DFT results

Q: What does LDA give for the In2Ga2BAs5 (11-20) surface (R3m, no. 160) (4.0 Å thin film) (remark: doubtful: it includes the strain energy of another functional's geometry)?
A: The surface formation energy is 0.45 J m-2.

Q: What does PBEsol give for the Pu2Ni2In (100) surface (P4/mbm, no. 127) (10.6 Å thin film) (remark: not the ground state; doubtful)?
A: The surface formation energy is 1.47 J m-2.

Task: estimate the MACE-MPA-0 (machine-learned potential) result for the FeSn4 (101) surface (P4/mcc, no. 124) (6.4 Å thin film).
Answer: surface formation energy 0.48 J m-2

Q: What does GAM give for the TiMnSb (001) surface (P4/nmm, no. 129) (6.0 Å thin film)?
A: The surface formation energy is 0.35 J m-2.

Q: What does MACE-MPA-0 (machine-learned potential) give for the TiNiSb (110) surface (F-43m, no. 216) (12.5 Å thin film)?
A: The surface formation energy is 1.30 J m-2.

Q: What does optB88-vdW give for the LuAgSn (10-10) surface (P63mc, no. 186) (8.0 Å thin film) (remark: doubtful: it includes the strain energy of another functional's geometry)?
A: The surface formation energy is 1.19 J m-2.

Task: estimate the r²SCAN result for the SrCu2Sn (11-20) surface (P63/mmc, no. 194) (8.8 Å thin film).
Answer: surface formation energy 0.90 J m-2

Task: estimate the r²SCAN result for the BaPt2Sb2 (110) surface (C2/m, no. 12) (4.8 Å thin film).
Answer: surface formation energy 0.55 J m-2